Calculated properties

Crystal	Space group	Theory	Average electron effective mass [m0]
rhombohedral InAg₂CsBr₆	R3	r²SCAN+rVV10	0.35